DFT results

At the HSE06 level, a Ge vacancy near the GeO<sub>2</sub>/Ge(001) interface (3.5 Å deep on the Ge side of interface 1, 4 Ge bonds at the site) (remark: one site in one model; a nearby site is lower; a lower state of another sort isn't counted; not converged with the cell's size; this method missed its lab check) shows a charge transition level above the Ge VBM for -1 → -2, at the fixed geometry of the initial charge state of 0.61 eV, an E<sub>relax</sub> after vertical transition (-1 → -2) of 0.38 eV, a charge transition level above the Ge VBM for -2 → -1, at the fixed geometry of the initial charge state of 0.03 eV, an E<sub>relax</sub> after vertical transition (-2 → -1) of 0.20 eV and a configuration coordinate displacement ΔQ for the -1/-2 transition of 3.9 amu^½ Å.